Within rev-vdW-DF2, the reaction Ru(EtCp)2* → Ru(EtCp)* + (EtCp)* on Ru/Si-terminated CsCl-type RuSi(110) (remark: the saddle is mainly another motion than the bond's breaking) is found to have a ruthenium-carbon distance in the activated complex (bond being broken) of 2.28 Å, an abs(ν_imag) at the TS, rigid slab of 133 cm⁻¹, a net Bader charge of the adsorbate at the transition state of 0.12 e and a ΔE_ZPE‡ for the forward reaction of -0.13 eV. Within rev-vdW-DF2, the reaction Ru(cyclo[C(C(CH3)2)CHCHC(CH3)CHCH])* → Ru* + cyclo[C(C(CH3)2)CHCHC(CH3)CHCH]* on Ru(10-11) is found to have a ruthenium-carbon distance in the activated complex (bond being broken) of 2.89 Å, an abs(ν_imag) at the TS, rigid slab of 66 cm⁻¹, a net Bader charge of the adsorbate at the transition state of -0.53 e and a ΔE_ZPE‡ for the forward reaction of 0.00 eV. Ru(CH2C(CH)CH2)(CO)3(ad) → Ru(CO)3(ad) + CH2C(CH)CH2(ad) on RuAl(100) (Al-terminated) was studied in rev-vdW-DF2, where its ruthenium-carbon distance in the activated complex (bond being broken) equals 2.92 Å, its abs(ν_imag) at the TS, rigid slab equals 121 cm⁻¹, its net Bader charge of the adsorbate at the transition state equals -2.88 e and its ΔE_ZPE‡ for the forward reaction equals -0.05 eV.